DFT results

formula, case, functional, remark, C_Q (e²qQ/h) of ¹⁷O [MHz], η (EFG)
underdense amorphous InGaZnO4 of density 5.24 g/cm³, "O atom (bonded to 1 In and 2 Ga; 3.73 Å from the defect) at interstitial H (charge +1; as a hydroxyl; nearest metals Ga at 2.4 Å, Zn at 2.4 Å, In at 3.1 Å, Ga at 3.3 Å and Ga at 3.3 Å)", DFT-r2SCAN, such values missed their lab check; a learned potential made the glass, 5.60, 0.39